First-principles data

LDA gives AlB3N4 [Imm2, orthorhombic] (remark: doubtful) an effective mass of electrons of 0.66 m0. PBE predicts that Dion–Jacobson layered perovskite CsLaNb2O7 has an effective mass of electrons of 0.52 m0. LDA gives InB7N8 [Cmm2, orthorhombic] (8 GPa) an effective mass of electrons of 0.72 m0. PBEsol+D3(BJ) gives InS [P6_3mc, hexagonal] an effective mass of electrons of 0.12 m0. When InS (orthorhombic, Pnnm) is measured, the electron mass is 0.4 m_e. r2SCAN gives BaO [P4/nmm, tetragonal] an effective mass of electrons of 0.79 m0. Measurements on BaO (phase not stated) find an electron mass of 0.86 m_e (500 to 700 K, polaron, Hall mobility). optB88-vdW predicts that YGaN2 [R-3m, rhombohedral] has an effective mass of electrons of 0.44 m0. LDA predicts that K2VNbO6 [Fm-3m] (remark: doubtful) has an effective mass of electrons of 0.35 m0. PBEsol predicts that BaSr2Cl6 [P-6, hexagonal] has an effective mass of electrons of 0.57 m0. PBE gives NaCuH2S2 [Pccm] (-0.5% biaxial strain in the (010) plane) an effective mass of electrons of 0.34 m0. PBEsol gives Sr2HfPbO6 [I4/m] an effective mass of electrons of 0.40 m0. PBEsol predicts that CsAuSe [Cmcm, orthorhombic] (+1.5% isotropic strain within the (001) plane) has an effective mass of electrons of 0.35 m0. BLYP predicts that Pb3SnTi2O9 [Cm] has an effective mass of electrons of 1.24 m0. LDA gives ordered W0.5Mo0.5O3 [P42_12, tetragonal] (remark: doubtful) an effective mass of electrons of 0.20 m0. GFN1-xTB (tight binding) predicts that ordered Sn0.125Si0.875C [Pm, monoclinic] (+2.25% [010]/[001] shear strain) has an effective mass of electrons of 0.59 m0. r2SCAN predicts that ordered GeS0.5Se0.25Te0.25 [Pm, monoclinic] has an effective mass of electrons of 0.31 m0. rev-vdW-DF2 predicts that RuO4 [C2/c, monoclinic] (8 GPa) has an effective mass of electrons of 1.72 m0.